First-principles data

Compound, Symmetry, System, Theory, Result
P2Te2O7, C2/m, -, HSE, mean distance from the P site to its 6 nearest neighbours 2.136 Å
Ca2BiSbO6, R-3, at 2 gigapascals, r²SCAN, volume 14 Å³ per atom
Pt6GaSb, Fm-3m, -, rev-vdW-DF2, density of states within about 0.2 eV of the Fermi level 0.435 states/eV per atom
AgLiHgSiS4, I-4, -, AM05, computed smallest direct gap 1.371 eV
Cs2GeCl5I, I4mm, "+1.5% biaxial strain in the (110) plane, other dimensions held", BEEF-vdW, "energy relative to the unstrained cell 0.664 meV/atom; mean in-plane stress, positive in tension 0.292 GPa"
ordered Mg0.5Hg0.5S, R3m, -, HSE, computed smallest direct gap 1.586 eV
Ca2Ag6AlGa3, P-6m2, -, r2SCAN+SOC, computed band gap 0.0 eV
Tl2H2I3Br, Fmm2, "under biaxial strain of +1% in the (001) plane, other dimensions fixed", PET-MAD-S 1.6 (machine-learned potential), "energy relative to the unstrained cell 0.622 meV/atom; mean in-plane stress, positive in tension 0.300 GPa"
Al3NAs2, Imm2, -, HSE, computed smallest direct gap 0.569 eV
ZrSnS4, I-4, -, GGA-PBEsol, lowest optical phonon at the zone centre (negative if imaginary) 58.64 cm⁻¹; mean electronic relative permittivity 6.136; long-wavelength refractive index (mean over directions) 2.477
Ti2Ni3Al, P4/mmm, keeping the Ti2Ru3Al lattice, HISS, density of states within about 0.2 eV of the Fermi level 0.504 states/eV per atom
PtAl3, R-3m, -, HSE12s, density of states within about 0.2 eV of the Fermi level 0.200 states/eV per atom; mean Fermi velocity 8.262 10⁵ m/s
CSi3, P2/m, -, GGA-PBEsol, bulk modulus 132 GPa
Rb2CdF2Br2, I4/mmm, -, WC, lowest optical phonon at the zone centre (negative if imaginary) 41.70 cm⁻¹
BaSrZnSeO6, F-43m, -, mBJ, mean electron mass 0.32 electron masses
ScPt2Cd, I-4m2, -, MACE-MPA-0 (machine-learned potential), lowest optical phonon at the zone centre (negative if imaginary) 74.93 cm⁻¹